First-principles data

Within r2SCAN+U, magnesium orthovanadate [P21/c, monoclinic] is found to have a shear elastic modulus of 36 GPa and a Young modulus of 92 GPa.
H_i in Sr2P7I [P213, cubic] was studied in r2SCAN, against HSE06's band edges, where its donor level below the CBM equals 1.16 eV, its energy of the defect's acceptor level (E_VBM = 0) equals 1.66 eV and its distance of the deepest charge transition level from the closer band edge equals 1.16 eV.
Sr4LiB3N6 [Im-3m, cubic] was studied in a learned potential, on slabs that it relaxed and DFT didn't, where its weighted surface energy ⟨γ⟩ from the Wulff construction (slabs optimised with an ML potential, not with DFT) equals 1.24 J/m², its relative area of the predominant {hkl} family on the equilibrium crystal shape (ECS), from MLIP-optimized slabs without DFT reoptimization equals 84 %, its equilibrium crystal shape (ECS) flatness (slabs relaxed by ML potential, not DFT) equals 1, its elongation of the Wulff construction from slabs optimized with a machine learning interatomic potential but not with DFT equals 1 and its sphericity of the equilibrium crystal shape from slabs relaxed with a machine-learning potential rather than DFT equals 0.98.
Sn12GdSr2CsO16 [P3, trigonal] was studied in DFT (r2SCAN), where its formation energy per atom equals -1.77 eV/atom.